Within r2SCAN+rVV10, C23H30O9 [P1] is found to have a number of electrons in occupied 2p states per C atom of 2.7, a C 2p-band center vs. VBM (occupied states) of -4.76 eV, a number of electrons in occupied 1s states per H atom of 0.7, a H 1s-band center vs. VBM (occupied states) of -4.78 eV, a number of electrons in occupied 2p states per O atom of 4.5 and an O 2p-band center vs. VBM (occupied states) of -3.72 eV.
Within r2SCAN+rVV10 shifted to the HSE06 gap, LiAg2AsBr6 [R3, no. 146] is found to have a refractive index at 589 nm (E ⊥ c) of 2.44 and a refractive index n in the crystallographic c direction at λ = 589 nm of 2.42.
Within r2SCAN+rVV10, Ba2ZnP2 [Ibam, no. 72] is found to have a barium electric field gradient (V_zz) of -5.40 ×10²¹ V/m², a η_Q(Ba) of 0.69, a magnitude of e²qQ/h at the Ba site of 30.8 MHz, a highest nuclear quadrupole resonance frequency of barium of 16.6 MHz, a zinc electric field gradient (V_zz) of -0.034 ×10²¹ V/m² and a η_Q(Zn) of 0.49.
CaAtBr [C2/m, no. 12] was studied in r2SCAN+rVV10 shifted to the HSE06 gap, where its direct absorption edge (α = 1 μm⁻¹) equals 4.62 eV, its computed absorption onset relative to the band gap equals 0.18 eV, its direct absorption edge (α = 10 μm⁻¹) equals 4.93 eV, its direct absorption coefficient at 589 nm equals 0.00 per μm and its ideal PCE at 0.5 μm absorber thickness (direct transitions only) equals 0.0 %.
Ba3BiRuIrO9 [Cc, no. 9] was studied in r²SCAN, where its average QTAIM atomic volume of Ba equals 23.1 Å³, its average QTAIM atomic volume of Bi equals 15.8 Å³, its average QTAIM atomic volume of Ru equals 9.7 Å³, its average QTAIM atomic volume of Ir equals 11.8 Å³ and its average QTAIM atomic volume of O equals 13.2 Å³.
Within r²SCAN, Y3InO6 [R-3] is found to have a number of electrons in occupied 2p states per O atom of 5.0 and an O 2p-band center vs. VBM (occupied states) of -1.45 eV.
ordered Hf0.25Zr0.75P [Pm-3m, no. 221] was studied in r²SCAN, where its volume per atom equals 18 Å³/atom.
Within r²SCAN, Mn5Ge [Cmmm, no. 65] is found to have a K_0 of 73 GPa.